Q: What does DFT (r2SCAN) give for Ru in P6₃/mmc (under a constant hydrostatic pressure of 8 GPa, in tension along [2-1-10], other stresses relaxed, stress and strain counted from the hydrostatic state)?
A: The interatomic distance for the most elongated Ru–Ru neighbor pair under 0% tensile strain is 2.683 Å, the interatomic distance for the most elongated Ru–Ru neighbor pair under 1% tensile strain is 2.710 Å, the interatomic distance for the most elongated Ru–Ru neighbor pair under 2.5% tensile strain is 2.750 Å, the interatomic distance for the most elongated Ru–Ru neighbor pair under 5% tensile strain is 2.817 Å, the interatomic distance for the most elongated Ru–Ru neighbor pair under 7.5% tensile strain is 2.884 Å and the interatomic distance for the most elongated Ru–Ru neighbor pair under 10% tensile strain is 2.951 Å.